Computed values

OH⁻ formation from gaseous ZrF(OH)2 by electron-induced ion-pair dissociation, leaving ZrF(OH)⁺ by B2GP-PLYP-D3(BJ)//ωB97X-D3(BJ) (remark: not checked against measurements) → thermodynamic energy threshold E_thr at 0 K 10.69 eV
gas-phase dissociative ionization e⁻ + Ge(NMe2)2 → Ge(NMe2)⁺ + NMe2 + 2 e⁻ by r2SCAN-D4//ωB97X-D3(BJ) (remark: not checked against measurements) → thermodynamic energy threshold E_thr at 0 K 9.26 eV
gas-phase DI channel e⁻ + TeOCl2 → 2e⁻ + TeCl2⁺ + O by B2GP-PLYP-D3(BJ)//ωB97X-D3(BJ) (remark: not checked against measurements) → thermodynamic energy threshold E_thr at 0 K 12.46 eV
gas-phase dissociative ionization e⁻ + c-C4H2F6 → C4HF6⁺ (SMILES FC1(F)[CH]C(F)(F)C1(F)F) (rearranged) + H + 2 e⁻, parent molecule: 1,1,2,2,3,3-hexafluorocyclobutane by ωB97M-V//ωB97X-D3(BJ) → thermodynamic energy threshold E_thr at 0 K 12.82 eV
gas-phase dissociative electron attachment e⁻ + Nb(NMe2) → Nb⁻ + NMe2 by CCSD(T)//ωB97X-D3(BJ) (remark: not checked against measurements; an atom's spin-orbit lowering may be too small) → thermodynamic energy threshold E_thr at 0 K 2.72 eV
loss of O⁻ from FCO on gas-phase electron attachment to leave neutral CF by ωB97M-V//ωB97X-D3(BJ) (remark: not checked against measurements) → thermodynamic energy threshold E_thr at 0 K 5.39 eV
reaction TiH2Cl2(g) + e⁻ → TiH2Cl⁺(g, rearranged) + Cl⁻(g) + e⁻ by PBE0-D3(BJ)//ωB97X-D3(BJ) (remark: not checked against measurements) → thermodynamic energy threshold E_thr at 0 K 8.16 eV
loss of Cl⁻ from RuCl2Br on gas-phase electron attachment to leave neutral RuClBr by CCSD(T)//ωB97X-D3(BJ) (remark: not checked against measurements) → thermodynamic energy threshold E_thr at 0 K -1.08 eV
gas-phase dissociative ionization e⁻ + Te(tBu)F → TeF⁺ + tBu + 2 e⁻ by ωB97M-V//ωB97X-D3(BJ) (remark: not checked against measurements) → thermodynamic energy threshold E_thr at 0 K 11.28 eV
gas-phase ion-pair formation e⁻ + MoCpMe(CO) → MoCp(CO)⁺ + CH3⁻ + e⁻ by r2SCAN-D4//ωB97X-D3(BJ) (remark: not checked against measurements; a ground state's spin is unsure) → thermodynamic energy threshold E_thr at 0 K 8.96 eV
gas-phase dissociative electron attachment e⁻ + ZrMeCl → ZrMe⁻ + Cl by CCSD(T)//ωB97X-D3(BJ) (remark: not checked against measurements; a ground state's spin is unsure) → thermodynamic energy threshold E_thr at 0 K 4.39 eV
gas-phase DI channel e⁻ + SeCl4 → 2e⁻ + SeCl3⁺ + Cl by B2GP-PLYP-D3(BJ)//ωB97X-D3(BJ) (remark: not checked against measurements) → thermodynamic energy threshold E_thr at 0 K 9.90 eV
electron ionization of gaseous MgF(NH2) with neutral loss of MgF to leave NH2⁺ and 2 free electrons by ωB97M-V//ωB97X-D3(BJ) (remark: not checked against measurements) → thermodynamic energy threshold E_thr at 0 K 14.70 eV
gas-phase ion-pair formation e⁻ + AlMe(NCO) → Al(NCO)⁺ + CH3⁻ + e⁻ by B2GP-PLYP-D3(BJ)//ωB97X-D3(BJ) (remark: not checked against measurements) → thermodynamic energy threshold E_thr at 0 K 10.56 eV
reaction CrI3(g) + e⁻ → CrI2⁺(g, rearranged) + I⁻(g) + e⁻ by PBE0-D3(BJ)//ωB97X-D3(BJ) (remark: not checked against measurements) → thermodynamic energy threshold E_thr at 0 K 7.48 eV
the gas-phase ion-pair formation e⁻ + CF3SO3H → CF3SO2⁺ (as loosely held pieces) + OH⁻ + e⁻, parent molecule: trifluoromethanesulfonic acid by ωB97M-V//ωB97X-D3(BJ) (remark: not checked against measurements) → thermodynamic energy threshold E_thr at 0 K 11.40 eV